First-principles data

[GGA-PBEsol] CuScO2 in P4/mmm: energy of formation = -1.88 eV per atom
[GGA-PBEsol] Pt10HgPbSi2 in Pmmm, ε_biax = -1% in the (100) plane: volume = 15.9 Å³ per atom